Simulation summary

With r²SCAN+rVV10, we obtain for a free-standing (111) slab of monoclinic (P21/c) Hf$_{0.5}$Zr$_{0.5}$O$_{2}$ with 3 cation layers (Hf and Zr in alternate planes, in-plane lattice relaxed, with areas as cut, bare) (remark: not checked against measurements) an effective coordination number (ECoN) of cation layer 1, counted from the surface (average of the two surfaces) of 5.6 and an effective coordination number (ECoN) of cation layer 2, counted from the surface (average of the two surfaces) of 6.6.
Calculations on the gas-phase dissociative electron attachment e⁻ + PH2(NMe2) → PH2⁻ + NMe2 with ωB97M-V//ωB97X-D3(BJ) (remark: not checked against measurements) yield a thermodynamic threshold energy at 0 K of 1.60 eV.
Calculations on an O atom (bonded to 1 In, 1 Ga and 1 Zn; 2.76 Å from the defect) at interstitial H (charge -1; as H on metal; nearest metals Zn at 1.6 Å, Zn at 1.7 Å, In at 2.3 Å, Ga at 3.3 Å and Zn at 3.5 Å) in low-density amorphous structure of InGaZnO$_{4}$ at 5.53 grams per cubic centimetre with LAK on r²SCAN geometries (remark: such values missed their lab check; a learned potential made the glass; usually not the lowest form at this charge) yield a nuclear quadrupole coupling constant C_Q of ¹⁷O of 5.38 MHz.
With ωB97M-V/SMD//B3LYP-D4, we obtain for the aqueous-phase hydrolysis of the Si-O linkage by H$_{3}$O⁺ in the Si(OH)$_{2}$F-OSiH$_{3}$ cluster representing SiO$_{2}$ (4 further explicit waters, etchant at 1 mol/L, associative path) (remark: this method missed its lab check; probably too high, as the hydronium must stay beside the bond) a fourth transition-state free energy with respect to infinitely separated reactants (silicon–oxygen bond cleavage, 25 °C) of 65.1 kJ mol⁻¹ and a ΔG of the product complex vs. separated reactants (25 °C) of 44.6 kJ mol⁻¹.
With LAK + Boltzmann transport with a constant mean free path, we obtain for hcp Sr (P6$_{3}$/mmc, No. 194) (r2SCAN structure) (remark: not checked against measurements) an orbital magnetoresistance with the field perpendicular to the current (three-axis average, field × mean free path = 100 T nm) of 3.5 %, an orbital magnetoresistance with the field perpendicular to the current (three-axis average, field × mean free path = 1000 T nm) of 87 %, a longitudinal orbital magnetoresistance Δρ/ρ at Bℓ = 100 T nm, averaged over three axes of 1.5 % and a longitudinal orbital magnetoresistance Δρ/ρ at Bℓ = 1000 T nm, averaged over three axes of 31 %.
With r²SCAN+rVV10, we obtain for the reaction N-H* + APTES → N-Si(OEt)2(C3H8N)* + EtOH (APTES = (3-aminopropyl)triethoxysilane) on amorphous Si$_{3}$N$_{4}$ with 4.3×10¹⁴ cm⁻² NH$_{2}$ and 4.3×10¹⁴ cm⁻² NH (1.16 nm² cell) (remark: its edge-sharing tetrahedra may be unusually reactive; one patch of a glass that a learned potential made; the slab has a lower form) a bond distance of the new Si-N bond in the final state of 1.72 angstrom.
With optB88-vdW//PBE0-D3(BJ), we obtain for the gas-phase reaction Ru(acac)2(CO)2 → Ru(acac)2(CO) + CO (acac: acetylacetonate) (remark: the same calculation in ωB97M-V missed its lab check) an enthalpy change for the reaction at 298 K of 191.1 kJ mol⁻¹.
With r²SCAN+rVV10 on rescaled rev-vdW-DF2 geometries, we obtain for As substituting for one Si atom at a depth of 1.9 Å in Si-terminated TaSi$_{2}$(10$\bar{1}$2) (remark: the same calculation in rev-vdW-DF2 missed its lab check on pure metals) a reaction energy of As-for-Si substitution by AsH$_{3}$ gas, with 3/2 H$_{2}$(g) and solid Si as by-products of -0.30 eV and an energy change on moving the impurity to this site from an equivalent site 4.2 Å below the surface of -0.13 eV.
With RPBE//rev-vdW-DF2, we obtain for the reaction Ti(NH3)CpCl3* → Ti(NH2)CpCl3* + H* on N/Ti-terminated TiN(100) (remark: this method puts whole depositions too far uphill) an energy of reaction with all species adsorbed separately of -0.22 eV.
With r²SCAN on r²SCAN+rVV10 geometries, we obtain for substitutional B on the Al site at the 180° domain wall lying in the (21$\bar{3}$0) plane of wurtzite AlN (an IDB* with a kink every 2½ cells, whose step moves those kinks, at +4% biaxial strain across the polar axis, charge 0, one defect per 83 Å² of wall) (remark: not checked against measurements) a domain-wall binding energy of the defect (positive = bound) of 0.257 eV and an absolute domain-to-domain energy difference of the defect of 0.000 eV.
With RPBE//rev-vdW-DF2, we obtain for the reaction Ru(EtCp)(dmpd)* → Ru(cyclo[C(CHCH3)CHCHCHCH])(dmpd)* + H* on Ru(0001) precovered with 7.5 NH per nm² (1.59 nm² cell, dmpd: 2,4-dimethylpentadienyl) (remark: it binds differently on the clean surface) a transition-state destabilisation relative to the clean surface, both energies referenced to the gas (positive = less stable) of 1.02 eV.
Calculations on the reaction Si-O + HCl → Si-Cl + H-O of one molecule with one Si-O bond in 7 at.% F-doped silica glass (SiOF) modeled as Si$_{36}$F$_{8}$O$_{68}$ (at one 1.63 Å bond picked for a low transition state, with the attacked Si bonded to 4 O, and the leaving O to 2 Si at an angle of 132° to the bond, in the product) with r²SCAN+rVV10 (remark: the glass is a bond-switching model) yield a q$_{Bader}$(attacked Si) of 3.20 e, a net Bader charge on the departing O of -1.47 e, a Bader charge on the Cl atom of the molecule of -0.75 e and a Bader charge q(H) of the transferred atom of 0.66 e.
With HISS + transition-state theory with a kT/h prefactor, we obtain for regular Si–Si bond near the Si(001)/Si$_{4}$O$_{5}$N$_{2}$ interface (1.0 Å into the Si from interface 1, total charge +1, reaction: among the atoms of Si-H-Si, a step that breaks Si-H and Si-H and forms Si-Si and O-H) (remark: one path at one site in one model; a more direct path may be much lower; the products have a lower arrangement; not checked against measurements) a log10(k$_{reverse}$ [s⁻¹]) at 125 °C, incl. ZPE of 4.4 and a log10(k$_{reverse}$ [s⁻¹]) at 400 °C, incl. ZPE of 8.1.
With DD-r²SCAN, we obtain for lead at the gallium position in GaN (net spin 0 μB at charge +1 and 1 μB at charge 0) (remark: such values missed their lab check) a spectral width of the emission at T = 0 K (h⁺ capture, initial q = 0) of 0.52 eV.
With PBEsol on rescaled r²SCAN geometries, we obtain for a free-standing wire, 0.96 nm across and running along [110], of NbAs (I4$_{1}$md, No. 109) (20 atoms per repeat, as Nb10As10) (remark: this method missed its lab check on elements' work functions; partly reconstructed from the ideal cut) a work function Φ of 4.25 eV.
With ωB97M-V//r²SCAN+rVV10, we obtain for Ta(NMe2)5 adsorbed on hydroxylated bixbyite Y2O3(111), with 3.1 bridging OH per nm² (coverage 0.52 per nm², intact) (remark: not checked against measurements) a binding energy to the surface (negative if bound) of -1.34 eV.
Calculations on a free-standing 0.47 nm diameter [110] nanowire of Al3Sc (Pm-3m) (6 atoms per repeat, as Al4Sc2, 300 K, current along the wire) with RPBE on rescaled r²SCAN geometries (remark: not checked against measurements) yield a ballistic Landauer conductance of 2.26 G₀, a G$_{ballistic}$/A of 0.966 ×10¹⁵ S/m², a ratio of ballistic conductance per cross-sectional area to that of the bulk of 1.72 and a fraction of bulk conductivity at the same constant scattering time of 0.816.
Calculations on the reaction Ga(hfac)* + 2 F* → GaF2(hfac)(g) at the added Ga atom (originally bonded to 6 F) on GaF$_{3}$(01$\bar{1}$2) with one added GaF$_{3}$ unit (2.01 nm² cell) with ωB97M-V//r²SCAN+rVV10 (remark: not checked against measurements) yield an energy change on desorption of the etch product of 2.55 eV.
With ωB97X-D3(BJ), we obtain for gaseous AlMe(NMe2)2⁻ (doublet, anion of: bis(dimethylamido)(methyl)aluminium) (remark: the ion is at best metastable) a lowest Hirshfeld spin population (N$_{α}$ − N$_{β}$) of one dimethylamido ligand of 0.09 and a maximum Hirshfeld spin population on a single dimethylamido ligand of 0.11.
With RPBE//r²SCAN+rVV10, we obtain for bis(cyclopentadienyl)cobalt adsorbed on clean W(110) (1.13 nm² cell) (remark: not checked against measurements; the adsorbed molecule has a nearly broken bond) an E$_{ads}$ of the molecule (negative = bound) of -1.71 eV.
Calculations on an In atom (bonded to 5 O; to 6 O without the defect; 3.93 Å from the defect) at an O vacancy holding two H (charge 0; as two H on metals; the missing O was bonded to 4 In; nearest metals In at 2.1 Å, In at 2.2 Å, In at 2.7 Å, In at 3.0 Å and In at 3.5 Å) in amorphous ternary oxide containing indium and zinc in a mole ratio of 2 to 1 with r2SCAN (remark: not checked against measurements; a learned potential made the glass; the structure isn't a minimum in HSE06; with the core hole its sign may differ) yield an initial-state In 1s binding energy relative to the average for indium in the defect-free film of -0.14 eV and an initial-state In 1s core-level binding energy shift relative to the same atom in the defect-free structure of 0.26 eV.
Calculations on the gas-phase ion-pair formation e⁻ + AsH2(NHMe) → AsH(NHMe)⁺ + H⁻ + e⁻ with ωB97M-V//ωB97X-D3(BJ) (remark: not checked against measurements) yield a thermodynamic threshold energy at 0 K of 9.12 eV.
With r2SCAN, we obtain for nickel in an interstitial position in tetragonal ZrO$_{2}$ (remark: a lower state may be missing) a μ_Ni in the PAW sphere at defect charge state q = +1 of 0.87 Bohr magnetons.
Calculations on an In atom (neighbours O at 2.10, 2.14, 2.17, 2.25, 2.25 and 2.33 Å; nearest metal Ga at 3.07 Å; 4.38 Å from the defect) at an O vacancy (charge +1; the missing O was bonded to 3 In and 1 Zn; nearest metals In at 1.4 Å, In at 2.5 Å, In at 2.6 Å, Zn at 2.6 Å and Zn at 3.6 Å) in amorphous In-Ga-Zn oxide (In:Ga:Zn = 2:1:1) with r2SCAN (remark: a learned potential made the glass; it may ionize in a larger cell; this form is never the stable one in HSE06) yield a s-orbital spin population in the atom's PAW sphere of 0.006 electrons, a l = 1 projected spin population in the atom's PAW augmentation sphere of 0.002 electrons and a local d spin magnetization in the PAW sphere of 0.000 electrons.
With r2SCAN, we obtain for a silicon–oxygen defect pair ($\mathrm{Si_{Al}}$–$\mathrm{O_{As}}$) in AlAs (charge +1, C3v symmetry, local vibrational mode: the highest of 5, 2-fold degenerate) a vibrational frequency in the harmonic approximation of 479 cm-1, a vibrational wavenumber in the harmonic approximation using a cell with 64 sites and a single k point of 478 cm-1 and an ω$_{harm}$ (¹⁶O→¹⁸O at defect O) of 459 cm-1.
With harmonic transition-state theory on optB88-vdW//rev-vdW-DF2, we obtain for the reaction CHCHCHCHCC* → CCHCHCHCC* + H* on Si-terminated tetragonal WSi2(112) (remark: the same calculation in rev-vdW-DF2 missed its lab check on barriers; the surface itself rearranges) a base-10 logarithm of the forward reaction rate constant in s⁻¹ at 200 °C of 0.1, a base-10 logarithm of the forward reaction rate constant in s⁻¹ at 300 °C of 2.4, a base-10 logarithm of the forward reaction rate constant in s⁻¹ at 400 °C of 4.0 and a log₁₀(k_−1/s⁻¹), reverse step, per site with θ = 1 for each reacting adsorbate, T = 300 °C of 1.8.
In the lab, Ge (Fd-3m) shows a defect level above the valence band of 0.22 eV (single crystal, for Se, double donor, singly ionised Se+ level, Fermi level spectroscopy). Calculations on selenium at a substitutional site in Ge with G₀W₀@r²SCAN + r²SCAN relaxation energies (remark: an unsure finite-size correction; a charge may not be stable; spin-orbit coupling matters here, and is left out; not converged with the cell's size; not checked against measurements) yield a transition level ε(2+/+) measured from the VBM of 0.30 eV.
Calculations on the dissociation of Al(CH$_{3}$)$_{2}$Cl* into Al(CH$_{3}$)$_{2}$* and Cl* on the Al-terminated θ-CuAl$_{2}$(001) surface precovered with 10.9 N atoms/nm² (1.46 nm² cell) with rev-vdW-DF2 (remark: this method puts whole depositions too far uphill; the surface itself rearranges; may include a further rebuilding of the surface) yield an energy of reaction with all species adsorbed separately of 0.74 eV.
Calculations on gaseous TiHCl3⁻ (doublet, anion of: trichlorohydridotitanium) with ωB97X-D3(BJ) yield a q$_{Hirshfeld}$(Ti) of 0.20 e, a q$_{Hirshfeld}$(H) of -0.20 e, a min. signed Hirshfeld charge on one Cl atom of -0.34 e, a Hirshfeld charge of the most positive chlorine atom of -0.32 e, a Ti Hirshfeld spin population of 0.92 and a H Hirshfeld spin population of 0.00.
With HSE06, we obtain for tin at the hafnium position in monoclinic HfO$_{2}$ (charge -2) a distance between Sn and its 4th closest O neighbour of 2.42 angstrom, a Sn–O stretching force constant for the 4th nearest O atom of 0.8 eV/Å², a distance between Sn and its 5th closest O neighbour of 2.51 angstrom, a Sn–O stretching force constant for the 5th nearest O atom of 0.2 eV/Å², a distance between Sn and its 6th closest O neighbour of 2.55 angstrom and a Sn–O stretching force constant for the 6th nearest O atom of 0.5 eV/Å².
With LAK, we obtain for N on O's site in a stack of orthorhombic Hf0.5Zr0.5O2 between TiN(111) electrodes with 5.6 more O per nm² (1.5 Å from the electrode's outer plane at interface 1, at a site bonded to 2 Hf + 3 Ti, 6.3×10¹³ per cm²) (remark: one site in one model; the oxide holds a little charge at the Fermi level; only its sign was checked against measurements) a ΔΦ$_{e}$, positive for increasing effective work function of 0.08 eV.
With ωB97X-D3(BJ), we obtain for gaseous SnF2⁺ (doublet, cation of: tin difluoride) a tin–fluorine distance (centre to ligand) of 1.871 angstrom and a F–Sn–F angle of 117 °.